Computed values

Calculations on the ligand transfer F* + Si(CH3)4 → CH3* + SiF(CH3)3, which hands CH3 to a top Ga atom (originally bonded to 3 N and 3 F) on GaN(0001), with three F for every four top Ga atoms (1.40 nm² cell) with RPBE//r2SCAN+rVV10 (remark: not checked against measurements; other bonds change too; the polar slab has an unscreened field) yield a reaction energy at infinite separation of both reactants and products of -0.64 eV and a ΔE$_{des}$ of the gaseous product of -0.43 eV. Calculations on an In atom (bonded to 5 O; 3.59 Å from the defect) at an O vacancy (charge 0; the missing O was bonded to 2 Ga and 1 Zn; nearest metals Ga at 1.6 Å, Ga at 1.9 Å, Zn at 2.6 Å, Ga at 3.0 Å and Ga at 3.1 Å) in In-Ga-Zn oxide (amorphous, 1:2:1 metal atomic ratio) with LAK on r2SCAN geometries (remark: such values missed their lab check, which had only other elements; a learned potential made the glass) yield a quadrupole coupling constant C_Q of ¹¹⁵In of -67 MHz. Calculations on the step running along the [0001] direction on the (10$\bar{1}$0) facet of Co in P6$_{3}$/mmc (unreconstructed, terrace ending in a close pair of planes, one layer high, from the vicinal (6-1-50) surface with terraces 13.5 Å wide, lowest-energy edge termination in PBEsol, whose least coordinated atom is Co with 7 neighbours) with GGA-PBEsol (remark: the same calculation in r2SCAN+rVV10 missed its lab check) yield a ledge formation energy per edge repeat unit of 630 meV and a step energy per unit length of 159.1 meV/Å. Calculations on Ge$_{3}$N$_{4}$ in P6$_{3}$/m (β-Si3N4-type structure, in tension along [2-1-10], other stresses relaxed) with r²SCAN (remark: not checked against measurements; the crystal gives way abruptly) yield an ε$_{eng}$ at peak tensile stress of 19.4 %. Calculations on interstitial N at the coincidence interface of NiAl(110) with N-terminated wurtzite AlN(000-1) (one solute atom per 0.93 nm², matched at 8:11 surface cells, rotated by 12.4°, AlN strained by 3.7% and -2.7%) with r²SCAN (remark: this method missed its lab check; an idealized interface, with no sites tried inside the AlN; on the faces it's nearly two separate defects; the conductor would break within itself first; includes a transfer of charge that parted faces wouldn't have) yield a free-surface minus interface segregation energy per solute atom (Rice-Wang, negative = embrittling), with the solute on the AlN fracture surface of 0.67 eV and a solute-induced change in the work of separation per unit area, with the solute left on the AlN fracture surface of 0.12 J/m2. Calculations on aqueous Si–N bond cleavage in Si(NHSiH$_{3}$)(NH$_{2}$)$_{2}$-NHSiH$_{3}$ (Si3N4 cluster model) by H2O with the assistance of NH$_{3}$ (3 further explicit waters, etchant at 1 mol/L, associative path) with ωB97M-V/C-PCM//B3LYP-D4 (remark: this method missed its lab check; in ωB97M-V/SMD it lies below a neighboring minimum, so is no barrier from that side) yield a relative Gibbs energy of TS2 (2 H transfers, 25 °C, separated reactants = 0) of 74.4 kJ/mol and a ΔG(isolated reactants → Si–N cleavage TS4) at 25 °C of 50.6 kJ/mol. With r2SCAN+rVV10, we obtain for an N atom (bonded to 2 C and P; one of 3 alike) of intact adsorbed P(NMe2)3 on bare Cu(111) surface (coverage 1.14 per nm²) a smallest bonded N–C distance of 1.44 Å, a longest N–C bond of 1.45 Å, a d_N-P of 1.68 Å and a vertical position with respect to the top non-H surface atom prior to adsorption of 3.5 Å. With r²SCAN, we obtain for an N dangling bond (backed by two Si) with O in place of the N near the interface of SiO2 on Si3N4 (0.4 Å into the amorphous Si3N4 from interface 1) (remark: one site in one model; shallow levels aren't counted) a stable defect charge from VBM to CBM of amorphous Si$_{3}$N$_{4}$ of 0.00 e. With HSE, we obtain for the Zr$_{Y}$-Al$_{Y}$ associate in bixbyite Y$_{2}$O$_{3}$ (charge 0, spin 1/2, on the Y site with 6 O at a mean 2.28 Å and the Y site with 6 O at a mean 2.28 Å, about C1 symmetry, nucleus: O with 1 Al at 1.83 Å and 3 Y at 2.40 to 2.46 Å, 2.42 Å from the atom with the most spin) a PAW-sphere p spin population of the atom of 0.006 electrons. With HSE, we obtain for interstitial oxygen near the SiO$_{2}$-on-Si$_{0.5}$Ge$_{0.5}$(001) interface, Si$_{0.5}$Ge$_{0.5}$ strained to Si (0.1 Å into the Si0.5Ge0.5 from interface 1, bonded to 2 Si at charge 0, bonded to 2 Si at charge -2) (remark: one site in one model; its rebonding leaves an atom further out short of a bond) a total spin moment in charge state -1 of 1 μ_B, a shortest bond length of the O atom, to Si, charge state -1 of 1.649 Å, an IAO charge on the oxygen atom (q = -1) of -0.91 e and a largest Hirshfeld-projected spin on any one atom, an Si atom, charge state -1 of 0.49 μ_B. Calculations on the Zn$_{Al}$-Hf$_{Al}$ associate in w-AlN (charge 0, atom: N with 2 Al at 1.86 Å, 1 Hf at 2.00 Å and 1 Zn at 2.06 Å, 2.0 Å from the defect) with r2SCAN ΔSCF (remark: such values missed their lab check) yield a N 1s core-level shift relative to the perfect crystal of -0.22 eV, an initial-state contribution to the N 1s core-level shift relative to the perfect crystal of 0.09 eV and a core-hole screening component of the nitrogen 1s XPS chemical shift vs. the defect-free crystal of -0.31 eV. With PBEsol on r2SCAN geometries, we obtain for the point defect Hf$_{Zr}$ in ZrB$_{2}$ in P6/mmm (rich limits set by the pure elements or spontaneous vacancies, ignoring other compounds) (remark: not checked against measurements; may not be converged with the cell's size) a dissolution energy of Hf from bulk Hf (Zr-rich) of 0.01 eV and a dissolution energy of Hf from bulk Hf (B-rich) of -3.23 eV. With LAK on r2SCAN geometries, we obtain for a Zn atom (bonded to 3 O at 1.83 to 1.99 Å) in In-Ga-Zn oxide (amorphous, 1:3:2 metal atomic ratio) (defect-free, quenched sample 8) (remark: such values missed their lab check; a learned potential made the glass) a C_Q(⁶⁷Zn) of 48.1 MHz. With HSE06//r2SCAN+rVV10, we obtain for diamond(100)-(2×1), with one H on each dimer atom, after replacing 7.9 H per nm² by Br (1.01 nm² cell) (remark: r2SCAN+rVV10 missed its lab check on level shifts) a vacuum potential energy step change from the unmodified surface, relative to the deep-slab potential of 2.07 eV. Calculations on the etch step Br2(g) → Br (held as an anion, near the surface but with no covalent bond to it) + Br (on the site's own Si and its neighbour Si), with the surface's Si-Si (the named bond) parted (the first reaction of Br2 near the Si-Si chain bond of (*Si)(*SiH)SiBr2; once the site has reacted with 1 HBr) on (110)-oriented silicon in which every top surface atom carries one H atom (1.25 nm² cell) with r2SCAN+rVV10 (remark: not checked against measurements) yield an adsorption energy E$_{ads}$ before reaction (negative = exothermic) of -0.39 eV and a reaction energy ΔE$_{r}$ (product relative to isolated reactants) of -0.17 eV. With r2SCAN with HSE06 band edges, we obtain for the point defect Cl$_{i}$ in ferroelectric TaLiO$_{3}$ in R3c (remark: a lower state may be missing; the guest may have taken a host atom's site; an unsure finite-size correction; the host's gap is unsure) a (+5/+3) transition level above the valence band of 1.19 eV. With r2SCAN with HSE06 band edges, we obtain for the point defect P$_{Al}$ in ordered In$_{0.125}$Al$_{0.875}$N in Cm (an ordered alloy, on the 2a site with 4 N neighbours at a mean 1.91 Å) (remark: a charge may not be stable; a further charge may be stable) a lowest thermodynamically stable charge state of -2 e. Calculations on a surface Ta atom (bonded to 5 N, and to C of the adsorbate; 0.5 Å below the adsorbate-free surface's top heavy atom; one of 2 alike) beside intact adsorbed C2H4 on clean, distorted cubic TaN(100) surface (coverage 0.65 per nm²) with PBEsol ΔSCF on r2SCAN+rVV10 geometries (remark: its lab check passed, but had no case like this; the thin slab distorts; the surface is metastable, as it has a lower form; the slab is probably too thin, so it may be 0.4 eV off; its calibration, in a metal, may not carry over) yield a binding energy of the Ta 4f7/2 photoemission line (zero at the Fermi level, calibrated using one measured line) of 23.45 eV. Calculations on the reaction O-Mn(C5H5)* + N2H4 → O-Mn(NHNH2)* + CpH (co-reactant's ligand exchange; following O-H* + MnCp2 → O-Mn(C5H5)* + CpH; the grafted Mn is bonded to one O and one OH of the surface) on SiO$_{2}$(101) surface (α-cristobalite) bearing 4.9 OH/nm² as single silanols (1.63 nm² cell) with HSE06-D3(BJ)//r2SCAN+rVV10 (remark: not checked against measurements; the reference surface isn't in its lowest form) yield an E$_{ads}$ before reaction (negative = bound) of -1.04 eV and an energy of reaction from isolated reactants to isolated products, at the best site identified of 1.00 eV. Calculations on V_N near the Al$_{2}$O$_{3}$/Al$_{0.25}$Ga$_{0.75}$N(0001) interface (0.9 Å into the Al0.25Ga0.75N from interface 2, the N face, (000-1), of Al0.25Ga0.75N against Al2O3, at a site bonded to 1 Al + 3 Ga) with HSE (remark: one site in one model; this method missed its lab check) yield a one third of the trace of the 69Ga hyperfine tensor A, atom with the most spin, charge state 0 of 1944.0 MHz. Calculations on an O atom (bonded to 1 Ga and 3 Zn; 3.14 Å from the defect) at an O vacancy holding two H (charge +2; as one H on metal and a hydroxyl; the missing O was bonded to 4 Zn; nearest metals Zn at 1.9 Å, Zn at 1.9 Å, Zn at 2.3 Å, Zn at 2.9 Å and Zn at 3.1 Å) in amorphous gallium-zinc oxide (1:5 Ga:Zn) with r²SCAN (remark: not checked against measurements; a learned potential made the glass; without the cell's charged background, about 0.2 eV higher per unit of positive charge; with the core hole its sign may differ) yield a ΔE$_{B}$(O 1s, initial state) with respect to the pristine-film O average of 0.93 eV and an initial-state ΔBE(O 1s) vs. the same atom without the defect of 0.11 eV. Calculations on the band of the twist of CH2 bonded to C and Ru (mixed with the rock of CH2 bonded to C and Ru; 2 modes per cell) at the reacting site after the step Ru(dmbd)(CO)3 → Ru(dmbd)(CO)2* + CO* (dmbd = 2,3-dimethylbutadiene) on bare W(110) (1.1 nm² cell) with r2SCAN+rVV10 (remark: such values missed their lab check in r2SCAN+rVV10; the product may have lower forms) yield a harmonic freq. (intensity-weighted avg.) of 774 cm^-1 and a harmonic wavenumber after deuteration (H → D) of 573 cm^-1. With LAK on r2SCAN geometries, we obtain for a Zn atom (bonded to 4 O; 3.01 Å from the defect) at an O vacancy with one H 4.0 Å away (charge +1; as H on metal; the missing O was bonded to 1 In and 2 Zn; the metals nearest to the vacant site are Zn at 1.8 Å, In at 2.2 Å, Zn at 2.3 Å, In at 2.8 Å and Ga at 3.1 Å) in amorphous InGaZnO4 (cooled at 270 K/ps) (remark: such values missed their lab check; a learned potential made the glass; includes a lasting rearrangement of the glass) a C_Q(⁶⁷Zn) of 23.3 MHz. Calculations on the Ti$_{Zr}$-Mg$_{Zr}$ associate in monoclinic ZrO$_{2}$ in P2$_{1}$/c (charge -1, spin 1/2, about C1 symmetry, nucleus: Zr with 7 O at 2.06 to 2.26 Å, 2.26 Å from the atom with the most spin) with HSE (remark: this charge is never the stable one) yield a quadrupole interaction constant eQV_zz/h for zirconium-91 of -31.9 MHz, a quadrupole asymmetry parameter of 0.41, a site spin magnetisation (Voronoi-cell integration) of -0.013 electrons, a l = 0 projected spin population in the atom's PAW sphere of -0.002 electrons, a PAW-sphere p spin population of the atom of -0.001 electrons and a d contribution to the site's PAW-sphere spin magnetisation of -0.010 electrons.